{"compound": "SnY2C", "space_group": "P63/mmc", "system": "-3.6% uniaxial strain along [11-20]", "method": "r2SCAN meta-GGA", "DOS near E_F (about ±0.2 eV) [states/eV per atom]": 0.343, "strain energy per atom [meV per atom]": 13.95, "uniaxial tensile stress (negative in compression) [GPa]": -5.495}
{"compound": "infinite-layer nickelate NiGdO2", "system": "at 8 GPa", "method": "r2SCAN meta-GGA", "DOS near E_F (about ±0.2 eV) [states/eV per atom]": 0.121, "spin polarization P close to the Fermi level [%]": 68.50, "maximum atom-resolved spin moment [Bohr magnetons]": 6.765}